intermetallic Ti2WCu in P4/mmm
functional: HSE06
near-Fermi-level density of states (DOS, window half-width ≈ 0.2 eV): 0.756 states/eV per atom
mean carrier speed at the Fermi energy: 4.298 10⁵ m/s

intermetallic Y3CuGa2Al3 in P-62m
functional: HSE06
near-Fermi-level density of states (DOS, window half-width ≈ 0.2 eV): 0.376 states/eV per atom

UNI in P4/nmm, free-standing 2D crystal, 1L
functional: r2SCAN+D3(BJ)
remark: doubtful
near-Fermi-level density of states (DOS, window half-width ≈ 0.2 eV): 0.564 states/eV per atom
spin polarization near the Fermi level: 100 %

intermetallic Ti3TaCoAl5 in P4mm
functional: r2SCAN+rVV10
near-Fermi-level density of states (DOS, window half-width ≈ 0.2 eV): 0.661 states/eV per atom

intermetallic Zr4NbPd3, (110) thin film, approx. thickness 7 Å, Pt instead of the outermost Pd
functional: PBEsol
near-Fermi-level density of states (DOS, window half-width ≈ 0.2 eV): 1.383 states/eV per atom

magnesium nickel silicide Mg2NiSi in P6_3/mmc, (11-20) slab, 4.1 Å slab
functional: PBEsol
near-Fermi-level density of states (DOS, window half-width ≈ 0.2 eV): 0.516 states/eV per atom

Ti4SiC2Sb in P-6m2, (11-20) surface, 7.8 Å film
functional: r²SCAN
near-Fermi-level density of states (DOS, window half-width ≈ 0.2 eV): 0.459 states/eV per atom

strontium iridium tin antimonide SrIr2SnSb in P4/nmm, (1 0 0) slab, 8.8 Å slab
functional: HSE06
near-Fermi-level density of states (DOS, window half-width ≈ 0.2 eV): 0.390 states/eV per atom

Co4GaSe8 in F-43m, (001) surface, 5.0 Å film
functional: r²SCAN
near-Fermi-level density of states (DOS, window half-width ≈ 0.2 eV): 0.853 states/eV per atom

intermetallic CaYPt4In2 in P-6m2, (11-20) slab, 11.3 Å slab
functional: HSE06
remark: doubtful
near-Fermi-level density of states (DOS, window half-width ≈ 0.2 eV): 0.318 states/eV per atom

intermetallic Hf5Pd3 in P4/mmm, (1 1 0) slab, 11.4 Å slab
functional: r²SCAN
near-Fermi-level density of states (DOS, window half-width ≈ 0.2 eV): 0.782 states/eV per atom

intermetallic Ni2MnGa in I4/mmm, (1 0 0) slab, 3.7 Å slab
functional: LDA
near-Fermi-level density of states (DOS, window half-width ≈ 0.2 eV): 0.626 states/eV per atom
spin polarization near the Fermi level: -10.59 %
maximum local spin moment: 3.725 μ_B

BaAu2GaAl in I-4m2
functional: r²SCAN
near-Fermi-level density of states (DOS, window half-width ≈ 0.2 eV): 0.516 states/eV per atom

LaZn2GaGe in Imm2, (010) surface, 8.6 Å film
functional: LDA
remark: doubtful
near-Fermi-level density of states (DOS, window half-width ≈ 0.2 eV): 0.495 states/eV per atom

HfCu4Zn4 in I4/mmm, (110) surface, 11.9 Å film
functional: LDA
near-Fermi-level density of states (DOS, window half-width ≈ 0.2 eV): 0.447 states/eV per atom

niobium nickel phosphide NbNi4P2 in P4_2/mnm, (0 0 1) slab, 3.5 Å slab
functional: PBEsol
near-Fermi-level density of states (DOS, window half-width ≈ 0.2 eV): 0.859 states/eV per atom

intermetallic LaY2Sc2, (101) thin film, ca. 12 Å thick, in the ordered crystal's own setting
functional: PBEsol
near-Fermi-level density of states (DOS, window half-width ≈ 0.2 eV): 1.667 states/eV per atom

intermetallic Gd2AgZn in P4/mmm
functional: PBEsol
near-Fermi-level density of states (DOS, window half-width ≈ 0.2 eV): 0.880 states/eV per atom
mean carrier speed at the Fermi energy: 2.773 10⁵ m/s
spin polarization near the Fermi level: 4.10 %
maximum local spin moment: 7.129 μ_B

titanium molybdenum silicide TiMoSi4 in C2/m, (1 1 0) slab, 10.1 Å slab
functional: PBEsol
near-Fermi-level density of states (DOS, window half-width ≈ 0.2 eV): 0.479 states/eV per atom

intermetallic Sc4ZrCu5 in P4/mmm
functional: r2SCAN+rVV10
near-Fermi-level density of states (DOS, window half-width ≈ 0.2 eV): 0.789 states/eV per atom

silver indium selenide (AgInSe2) in P3m1
functional: LDA
near-Fermi-level density of states (DOS, window half-width ≈ 0.2 eV): 0.200 states/eV per atom

barium copper silicide BaCuSi in P4/nmm, (1 0 0) slab, 6.2 Å slab
functional: r²SCAN
near-Fermi-level density of states (DOS, window half-width ≈ 0.2 eV): 0.571 states/eV per atom

scandium titanium ruthenium silicide Sc2TiRu3Si3 in Amm2, (0 1 0) slab, 17.4 Å slab
functional: HSE12
near-Fermi-level density of states (DOS, window half-width ≈ 0.2 eV): 0.283 states/eV per atom

intermetallic Mg4La2PtCu in Amm2, (0 1 0) slab, 6.5 Å slab
functional: HSE06
near-Fermi-level density of states (DOS, window half-width ≈ 0.2 eV): 0.503 states/eV per atom